Sn2CuAu [C2/m], under uniaxial strain of -2% in the [001] direction by PET-OMAD-S (machine-learned potential) -> strain energy 2.936 meV per atom, uniaxial normal stress (compression negative) -2.463 GPa
HfPtSi [Pnma], -1% biaxial strain in the (001) plane by PET-OMAD-S (machine-learned potential) -> strain energy 3.321 meV per atom, average of the two in-plane principal stresses (tension taken as positive) -3.425 GPa
Ga2Co3Mn3 [R-3m], biaxial ε∥ = -1.2%, (0001) plane by MACE-MPA-0 (machine-learned potential) -> strain energy 3.664 meV per atom, average of the two in-plane principal stresses (tension taken as positive) -4.024 GPa
PbSrSiGeO6 [Pmmm], biaxial ε∥ = +1.5%, (001) plane by PET-OMAD-S (machine-learned potential) -> strain energy 6.370 meV per atom, average of the two in-plane principal stresses (tension taken as positive) 6.245 GPa
Sn3GeSi8 [Cm], ε = +2% along [010], all other strain components zero by PET-OMAD-S (machine-learned potential) -> strain energy 3.400 meV per atom, uniaxial normal stress (compression negative) 2.290 GPa
ordered Zr0.5Ti0.5S2 [P-3m1], biaxial ε∥ = +2%, (0001) plane by DFT (LDA) -> strain energy 7.531 meV per atom, average of the two in-plane principal stresses (tension taken as positive) 3.178 GPa
Ti2PbSrO6 [P4/mmm], biaxial ε∥ = -0.5%, (001) plane by DFT-PBE -> strain energy 0.769 meV per atom, average of the two in-plane principal stresses (tension taken as positive) -1.684 GPa
Al2NP [P3m1], +2.4% biaxial strain in the (10-10) plane by PBE+D3(BJ) -> strain energy 11.60 meV per atom, average of the two in-plane principal stresses (tension taken as positive) 5.344 GPa
beta-PbLi [Pm-3m], under uniaxial strain of -1.2% in the [110] direction by PET-MAD-S 1.6 (machine-learned potential) -> strain energy 0.296 meV per atom, uniaxial normal stress (compression negative) -0.356 GPa
Al2Ga2In3As7 [R3m], biaxial ε∥ = +0.5%, (0001) plane by DFT-PBEsol -> strain energy 0.480 meV per atom, average of the two in-plane principal stresses (tension taken as positive) 0.655 GPa
ordered Mg0.25Zn0.75O [P-43m], ε = +3% along [001], all other strain components zero by rigid-ion Morse (force field) -> strain energy 5.275 meV per atom, uniaxial normal stress (compression negative) 4.716 GPa
tricadmium tellurate (Cd3TeO6) [P21/c], +3% biaxial strain parallel to (010), zero out-of-plane strain by DFT-PBEsol -> strain energy 17.56 meV per atom, average of the two in-plane principal stresses (tension taken as positive) 7.173 GPa